Calculated properties

Compound, Space group, System, Theory, Remark, Result
ZnNbF6, P312, -, r2SCAN meta-GGA, -, density of states within about 0.2 eV of the Fermi energy 1.549 states/eV per atom
Au3Cu2, Immm, -, DFT (PBEsol), -, density of states within about 0.2 eV of the Fermi energy 0.279 states/eV per atom
Hf3Mo2Pd, P4/mmm, -, r2SCAN meta-GGA, -, "density of states within about 0.2 eV of the Fermi energy 0.908 states/eV per atom; direction-averaged Drude plasma frequency 5.038 eV; ħω_p,ab 5.445 eV; Drude plasma energy ħω_p along the c axis 4.104 eV; directionally averaged resistivity–mean free path product 9.088 10⁻¹⁶ Ω m²; ab-plane ρ × λ 7.647 10⁻¹⁶ Ω m²"
Si5C, P3m1, -, optPBE-vdW, -, density of states within about 0.2 eV of the Fermi energy 0.060 states/eV per atom
SrMgCd5, I-4m2, -, DFT (PBEsol), -, density of states within about 0.2 eV of the Fermi energy 0.310 states/eV per atom
LaYCo, Immm, at 6 GPa, HSE06 hybrid DFT, "doubtful: the average over energy may be far from the value at the Fermi level itself, and can even change the other way", density of states within about 0.2 eV of the Fermi energy 0.627 states/eV per atom
Ti3Pd5, P4/mmm, "+3% biaxial strain in the (001) plane, other dimensions held", HSE06 hybrid DFT, -, "density of states within about 0.2 eV of the Fermi energy 0.432 states/eV per atom; strain-induced change in total energy 31.12 meV/atom; average in-plane normal stress (+ tensile, − compressive) 10.12 GPa"
CrRh, Pmma, at 4 GPa, r2SCAN meta-GGA, -, density of states within about 0.2 eV of the Fermi energy 0.986 states/eV per atom; average electron speed at the Fermi level 3.636 10⁵ m/s
Pb2Si3Ge5, R3m, on the lattice of Sn2Si3Ge5, SCAN+rVV10, -, density of states within about 0.2 eV of the Fermi energy 0.114 states/eV per atom
ScCuSi, P6_3/mmc, +0.8% biaxial strain in the (0001) plane, r2SCAN-L, -, "density of states within about 0.2 eV of the Fermi energy 0.401 states/eV per atom; strain-induced change in total energy 1.224 meV/atom; average in-plane normal stress (+ tensile, − compressive) 1.878 GPa"
Ge3S2SeTe3, R3, on the lattice of Hf3S2SeTe3, r2SCAN+rVV10, -, density of states within about 0.2 eV of the Fermi energy 0.550 states/eV per atom
Ru5Ag3, Amm2, -, DFT (PBEsol), -, density of states within about 0.2 eV of the Fermi energy 1.081 states/eV per atom; Hill shear modulus 46.93 GPa; polycrystalline Young's modulus (Hill) 130.2 GPa; ν_H 0.388; longitudinal sound speed in the polycrystalline material 4.693 km/s; transverse acoustic velocity v_T in polycrystalline form 2.009 km/s
Y2TiNbGe2, P-4m2, on the lattice of Sc2TiNbGe2, BEEF-vdW, -, density of states within about 0.2 eV of the Fermi energy 0.922 states/eV per atom; maximum local spin moment 0.003 Bohr magnetons
In2Al, I4/mcm, -, r2SCAN meta-GGA, -, "density of states within about 0.2 eV of the Fermi energy 0.396 states/eV per atom; direction-averaged Drude plasma frequency 8.924 eV; ħω_p,ab 9.002 eV; Drude plasma energy ħω_p along the c axis 8.766 eV; directionally averaged resistivity–mean free path product 8.572 10⁻¹⁶ Ω m²; ab-plane ρ × λ 8.431 10⁻¹⁶ Ω m²"
CrIr3, Pm-3m, +1.5% biaxial strain in the (110) plane, HSE06 hybrid DFT, doubtful, density of states within about 0.2 eV of the Fermi energy 0.512 states/eV per atom; spin polarization near E_F 39.27 %; maximum local spin moment 2.969 Bohr magnetons
LiSrZnF6, P312, -, r2SCAN meta-GGA, -, density of states within about 0.2 eV of the Fermi energy 1.036 states/eV per atom